First-principles data

When the reaction H2O(g) + H* → OH* + H2(g) (exchange with a surface group; the molecule's H atom bonds to the surface group's H atom, and the rest of the molecule stays on the surface) at a surface Al atom on otherwise clean AlN(11-20) (1.07 nm² cell) is calculated with r2SCAN+rVV10 (remark: the saddle may be that of another motion; charges from the smooth valence density), the Bader partial charge q of the Al reaction center in the transition state is 2.35 e and the Bader partial charge q of the O reaction center in the transition state is -1.49 e.